Simulation summary

## a regular Si-Si bond with added H and F near the interface of SiO2 on Si0.75Ge0.25(001) strained to Si, 1.6 Å into the Si0.75Ge0.25 from interface 1
TASK results
remark: one site in one model; shallow levels aren't counted; its depth differs with its charge
stable charge state q for EF anywhere in the Si0.75Ge0.25 band gap: 0.00 e